Simulation summary

Q: What does HISS give for Mg_Ga-H complex near the a-SiO2/a-InGaZnO4 interface (within non-crystalline InGaZnO4, 2.7 Å from interface no. 1) (remark: one site in one model; a metastable level in HSE06; the glass itself may hold the carrier; the same calculation in HSE06 missed its lab check)?
A: The thermodynamic transition level ε(+1/0) relative to the valence band maximum of amorphous InGaZnO4 is 0.78 eV.